{"formula": "ZrS3", "sg": "P21/m", "case": "Ag substituting for Zr, 25% Ag", "xc": "r2SCAN+D3(BJ)", "remark": "doubtful: the moment doesn't fit the electron count, so bands are partly filled on this k-mesh", "net spin magnetisation per cell [μ_B]": 0.537, "maximum atom-resolved spin moment [μ_B]": 0.105}
{"formula": "ordered Ba0.5Ca0.5O", "sg": "Pnma, #62", "case": "Rb_Ba center, 1 of 8 replaced", "xc": "r2SCAN meta-GGA", "remark": "doubtful: the moment doesn't fit the electron count, so bands are partly filled on this k-mesh", "net spin magnetisation per cell [μ_B]": 0.788, "maximum atom-resolved spin moment [μ_B]": 0.193}
{"formula": "In6Ga2As5Sb3", "sg": "Cm", "case": "neutral Sb vacancy (site 1 of 3), 32-atom cell", "xc": "DFT (PBEsol)", "remark": "doubtful", "net spin magnetisation per cell [μ_B]": 0.485, "maximum atom-resolved spin moment [μ_B]": 0.071}
{"formula": "tetragonal rubidium hexaiodotellurate", "case": "v_I^0 center (3-fold site), 36-site supercell", "xc": "TM", "net spin magnetisation per cell [μ_B]": 1, "maximum atom-resolved spin moment [μ_B]": 0.312}
{"formula": "MgO2 (magnesium peroxide)", "sg": "Pa-3, #205", "case": "In_Mg center, In doping level: 25%", "xc": "MS1", "net spin magnetisation per cell [μ_B]": 1, "maximum atom-resolved spin moment [μ_B]": 0.430}
{"formula": "Sr3GeO5", "sg": "P-43m", "case": "Bi substituting for Ge, 1 in 4", "xc": "DFT-LDA", "net spin magnetisation per cell [μ_B]": 0.999, "maximum atom-resolved spin moment [μ_B]": 0.150}
{"formula": "zinc-blende GaP", "sg": "F-43m", "case": "Se substituting for Ga, 12.5% Se", "xc": "HSE12", "remark": "doubtful", "net spin magnetisation per cell [μ_B]": 0.250, "maximum atom-resolved spin moment [μ_B]": 0.023}
{"formula": "L12 FePd3", "sg": "Pm-3m, #221", "case": "Zr_Fe center, 1 of 8 replaced", "xc": "r2SCAN meta-GGA", "remark": "doubtful", "net spin magnetisation per cell [μ_B]": 31.29}
{"formula": "CaMg2PAs", "sg": "P3m1, #156", "case": "v_Mg^0 center (next to 1 As and 3 P), 30-site supercell", "xc": "HSE06 hybrid DFT", "remark": "doubtful", "net spin magnetisation per cell [μ_B]": 0.500, "maximum atom-resolved spin moment [μ_B]": 0.067}
{"formula": "D022 VPd3", "sg": "I4/mmm, #139", "case": "W_V center, 1 of 8 replaced", "xc": "TASK", "remark": "doubtful", "net spin magnetisation per cell [μ_B]": 13.91}
{"formula": "Ba2FeWO6", "sg": "Fm-3m, #225", "case": "Au_Fe center, 1 of 4 replaced", "xc": "r2SCAN meta-GGA", "net spin magnetisation per cell [μ_B]": 12.67, "maximum atom-resolved spin moment [μ_B]": 3.809}
{"formula": "Ba2PrSbO6", "sg": "R-3, #148", "case": "v_Pr^0 center, 40-site supercell", "xc": "DFT (PBEsol)", "net spin magnetisation per cell [μ_B]": 3, "maximum atom-resolved spin moment [μ_B]": 1.075}